- H/Ru(0001) (1 ML, fcc hollow), C atom (in C12H33HfN4, which has no bond to the surface; bonded to 3 H and C; one of 4 alike) of reacted Hf(NEtMe)4 (turned into C12H33HfN4 (with H from the slab, with no bond to the surface)), adsorbed at a surface density of 0.63 × 10¹⁴ per cm²: r²SCAN+rVV10 (remark: other products may be lower) C–H bond length 1.09 Å, interatomic distance between bonded C atoms 1.51 Å, Δz above the uppermost heavy atom of the adsorbate-free surface 3.9 Å
- amorphous In-Ga-Zn-O (In:Ga:Zn = 2:3:1), O atom (bonded to 1 In and 2 Ga at 1.85 to 2.19 Å), quenched structure 3, no defects: HSE06 on r²SCAN geometries (remark: such values missed their lab check; a learned potential made the glass) ¹⁷O NMR quadrupolar coupling parameter C_Q 5.99 MHz
- fluorinated monoclinic HfO2(001), with 7.6 bridging F per nm², C atom (bonded to 3 H and C; C-C 1.53 Å) of intact adsorbed ZnEt2, coverage 0.95 per nm²: r²SCAN+rVV10 (remark: one of several forms of this termination; the surface is metastable, as it has a lower form) d$_{min}$(C–H) 1.09 Å, longest C–H bond 1.10 Å, Δz above the uppermost heavy atom of the adsorbate-free surface 1.8 Å
- quartz (SiO$_2$) (P3$_2$21, #154), defect pair of a carbon-for-oxygen substitution and a lithium interstitial, total magnetic moment 0 μB for q = +3 and 1 μB for q = +2: HISS (remark: the same atoms are lower as another defect; one charge is never the lowest (negative U); the pair isn't bound at some charges; an unsure charge correction; such barriers missed their lab check, and real ones can be far lower) classical barrier to hole trapping by the defect in charge state +2, from configuration-coordinate curves 0.04 eV, Marcus barrier for hole capture in charge state +2 0.03 eV
- non-crystalline In-Ga oxide of metal composition In:Ga = 3:1, O atom (bonded to 3 In and 1 Ga; 3.78 Å from the defect) at an O vacancy holding two H (charge 0; as two H on metals; the missing O was bonded to 3 In and 1 Ga; nearest metals In at 2.1 Å, Ga at 2.2 Å, In at 2.3 Å, In at 2.4 Å and In at 3.3 Å): LAK on r²SCAN geometries (remark: such values missed their lab check; a learned potential made the glass) ¹⁷O NMR quadrupolar coupling parameter C_Q 1.69 MHz
- hydroxylated anatase-phase TiO$_2$ (001), terminal OH site density 4.7 per nm², reaction O-H* + TiCp2Me2 → O-Ti(C5H5)2Me* + CH4 (first ligand exchange), slab model with a 1.28 nm² lateral cell: RPBE//r²SCAN+rVV10 (remark: r2SCAN+rVV10 missed its lab check on barriers) activation barrier relative to the adsorbed state 0.42 eV, energy of the transition state above the separated reactants 0.64 eV, reverse activation energy from the adsorbed products 1.75 eV, overall activation energy, largest rise from any state to a later one, with desorption included 0.64 eV
- hafnium zirconium oxide (HfZrO$_4$) (Pc, #7), defect pair of an yttrium-for-zirconium substitution and a hydrogen interstitial, total magnetic moment 0 μB for q = 0 and 1 μB for q = -1: HISS + one-dimensional multiphonon theory with HSE06 coupling (remark: one charge is never the lowest (negative U); from an extrapolated curve; such values missed their lab check badly, and real capture can be far faster) σ$_n$ (direct multiphonon, 300 K, q = 0) 4e-16 cm²
- wurtzite CdSe (P6$_3$mc, #186), bismuth-for-selenium substitution: DFT-HSE06 (remark: not checked against measurements) 300 K emission peak width (FWHM) for capture of a VBM hole by the -1 charge state 0.31 eV
- solution-phase reaction H$_2$O + Sc(OH)$_2$(NHScCl$_2$(H$_2$O))(H$_2$O) → Sc(OH)$_2$(NH$_2$)(H$_2$O) + ScCl$_2$(OH)(H$_2$O) (H2O solvent), in pure water, 1 M undissociated molecules, continuum solvation only: DLPNO-CCSD(T)/CBS//B3LYP-D4 plus ωB97M-V/SMD solvation (remark: checked against only a few measurements) free energy of reaction ΔG$_r$ (T = 25 °C) -46.2 kJ mol⁻¹
- an O vacancy with added N near the interface of amorphous Hf0.5Zr0.5O2 on amorphous SiO2, 1.2 Å into the amorphous Hf0.5Zr0.5O2 from interface 1: DFT-r2SCAN (remark: one site in one model; a metastable level in HSE06; the same calculation in HSE06 missed its lab check) E(0/-1) − E$_V$, with E$_V$ of amorphous Hf$_{0.5}$Zr$_{0.5}$O$_2$ 1.27 eV
- (100)-oriented Ge slab with a 2×1 reconstruction and every dimer atom singly terminated by Cl, recoil ejection of Ge from the surface, outward normal recoil of Ge (4 Ge-Ge surface bonds, depth 3.28 Å below the top atom), cell area 1.28 nm², 0 K: DFT-r2SCAN (remark: on a coarse k-mesh that may miss the band edges) calculated pre-recoil slab bandgap 1.35 eV
- elementary step CCHCHCHC* + * → CHCHCHC* + C* on Rh(100): harmonic transition-state theory on RPBE//rev-vdW-DF2 decadic logarithm of the forward rate coefficient in s⁻¹ at 200 °C 1.5, decadic logarithm of the forward rate coefficient in s⁻¹ at 300 °C 3.5, decadic logarithm of the forward rate coefficient in s⁻¹ at 400 °C 5.0, log10(k$_{rev}$/s⁻¹) at 300 °C, per site at unit coverages 0.7
- non-crystalline In-Ga oxide of metal composition In:Ga = 2:1, O vacancy (charge +1; the missing O was bonded to 2 In and 1 Ga; nearest metals In at 2.0 Å, Ga at 2.0 Å, In at 2.0 Å, In at 3.5 Å and In at 3.9 Å): HSE06 on r²SCAN geometries (remark: not checked against measurements; a learned potential made the glass; the structure isn't a minimum in HSE06; it may ionize in a larger cell; this form is never the stable one in HSE06) standard deviation of the full EPR spectrum due to In, Ga and H hyperfine splittings 285.3 mT, residual In, Ga and H hyperfine-induced ESR width without the dominant nucleus (SD of the full spectrum about its centre) 181.1 mT, participation ratio P of the spin distribution (~180-atom cell, whole cell = 1) 0.056
- amorphous Si$_3$N$_4$ surface bearing 4.3 F nm⁻² and 4.3 NH nm⁻², surface N atom (bonded to H and 2 Si, and to Al of the adsorbate; 0.8 Å below the adsorbate-free surface's top heavy atom) beside intact adsorbed AlCl3, adsorbed at a surface density of 0.86 × 10¹⁴ per cm²: r²SCAN on r²SCAN+rVV10 geometries (remark: one small patch, and a learned potential made the glass; the surface is metastable, as it has a lower form) ground-state Bader charge of N -2.03 e, Bader charge of N with the core hole (hole charge included) -1.63 e
- amorphous Ga$_2$O$_3$ (a-Ga$_2$O$_3$), Ga atom (with a share of the trapped electrons; neighbours O at 1.84, 1.88 and 1.95 Å; nearest metal Ga at 2.42 Å; 2.97 Å from the defect) at interstitial H (charge -1; as a hydroxyl; nearest metals Ga at 2.4 Å, Ga at 2.5 Å, Ga at 2.8 Å, Ga at 3.0 Å and Ga at 3.0 Å): HSE06 ΔSCF on r²SCAN geometries (remark: not checked against measurements; a learned potential made the glass; metals trap two of the electrons; includes a lasting rearrangement of the glass; without the cell's charged background, about 0.2 eV higher per unit of positive charge) Ga 2p BE shift vs. mean Ga BE of the defect-free film -0.06 eV
- cubic AuAl$_2$ intermetallic (Fm-3m, #225), phosphorus trapped by the gold vacancy, phosphorus absorbed from gaseous P2 at a site bordered by 8 Al, counting the cost of creating the vacancy by moving one Au to its elemental phase: RPBE on rescaled r²SCAN geometries (remark: not checked against measurements) heat of solution without zero-point correction 0.56 eV, solution energy E$_{sol}$ with r²SCAN ZPE 0.57 eV
- non-crystalline In-Zn oxide of metal composition In:Zn = 5:1, O atom (bonded to 4 In; 3.86 Å from the defect) at interstitial H (charge -1; as H on metal; nearest metals In at 1.7 Å, In at 1.8 Å, In at 2.7 Å, Zn at 3.4 Å and Zn at 3.6 Å): HSE06 on r²SCAN geometries (remark: such values missed their lab check; a learned potential made the glass; usually not the lowest form at this charge) ¹⁷O NMR quadrupolar coupling parameter C_Q 1.56 MHz
- Si(100)-(2×1), with one H on each dimer atom, gain peak (mostly the scissor of CH2 bonded to two C) in the infrared difference spectrum (after less before, reacting groups only, field normal to the surface, 20 cm-1 line width) of the step Si-H* + Ru(EtCp)(dmpd) → Si-Ru(EtCp)* + Hdmpd (dmpd = 2,4-dimethylpentadienyl), 1.2 nm² cell: r²SCAN+rVV10 (remark: the product may have lower forms) harmonic wavenumber 1454 1/cm
- amorphous In-Ga-Zn-O (In:Ga:Zn = 5:1:6), O atom (bonded to 1 In and 3 Zn; 3.49 Å from the defect) (the lower in coupling of 2 such) at an O vacancy with one H 3.7 Å away (charge -1; as H on metal; the missing O was bonded to 2 In and 2 Zn; the metals nearest to the vacant site are Zn at 1.8 Å, In at 2.0 Å, Zn at 2.3 Å, In at 2.7 Å and In at 3.4 Å): LAK on r²SCAN geometries (remark: such values missed their lab check; a learned potential made the glass; it may ionize in a larger cell; metals trap two of the electrons, and in HSE06 such forms are almost never as stable as charge +1) ¹⁷O NMR quadrupolar coupling parameter C_Q 1.40 MHz
- the reactant complex of the gas-phase silylation InCl3 + Si2Cl6 → In(SiCl3)Cl2 + SiCl4, singlet: PBE0-D3(BJ)//ωB97X-D3(BJ) (remark: not checked against measurements) 298 K enthalpy referenced to the isolated reactants -27.2 kJ mol⁻¹
- non-crystalline In-Zn oxide of metal composition In:Zn = 1:5, O atom (bonded to 4 Zn at 1.93 to 2.28 Å), quenched structure 4, no defects: DFT-r2SCAN (remark: such values missed their lab check; a learned potential made the glass) ¹⁷O NMR quadrupolar coupling parameter C_Q 0.92 MHz, quadrupolar asymmetry parameter η$_Q$ 0.75
- fluorinated bixbyite Y$_2$O$_3$(111) with a bridging fluorine density of 3.1 × 10¹⁴ cm⁻², O atom (in CHO2; bonded to C, and to 2 Y of the surface) of reacted HCOOH (split into CHO2 (on Y) and H (on O)), adsorbed at a surface density of 0.52 × 10¹⁴ per cm²: r²SCAN ΔSCF on r²SCAN+rVV10 geometries (remark: its lab check passed, but had no case like this; other products may be lower) O 1s core ionization energy (relative to the vacuum level of the surface with no adsorbate, calibrated using one experimental peak) 536.91 eV, O 1s BE shift from the substrate signal 2.94 eV, initial-state contribution to the O 1s core-level shift relative to the substrate peak 1.71 eV, final-state (screening) contribution to the O 1s binding energy shift from the substrate line 1.23 eV
- rutile SnO$_2$, clean (110) surface, ordered monolayer of the phosphonic acid C10H6F17O3P (R-PO(OH)2 → RPO3H* + H*, R = 1H,1H,2H,2H-perfluorodecyl, H* on a surface anion), 1-molecule cell, 2.33 molecules/nm²: BEEF-vdW on rev-vdW-DF2 geometries (remark: this kind of calculation missed its lab check; sensitive to the slab's thickness; such changes were mostly too negative; protons moved, so the layer isn't quite the equation's product) coating-induced vacuum level shift without band bending 0.09 eV
- rhombohedral aluminum oxide (Al$_2$O$_3$) (R-3c, #167), brittle cleavage along a (01-12) sheet of Ca solutes occupying Al lattice sites, corundum-type structure, 2.05 Ca per nm² or 1 per 2 primitive cells of the plane, neutral cell, cut between atomic planes 1.35 Å apart, with O outermost on both sides, with Ca on the relaxed surface after cleaving: DFT-r2SCAN (remark: may depend on the slab's thickness; may be a surface state) energy to raise an electron from the highest filled state to the vacuum level at the face with Ca 4.96 eV